CaCu5-type SrCu5 [P6/mmm]
functional: r²SCAN
percent a-axis strain at 1% volumetric strain: 0.40
percent change in lattice parameter c per 1% change in volume: 0.20

tetragonal BaDy₂PdO₅ [P4/mbm]
functional: r²SCAN
percent a-axis strain at 1% volumetric strain: 0.36
percent change in lattice parameter c per 1% change in volume: 0.28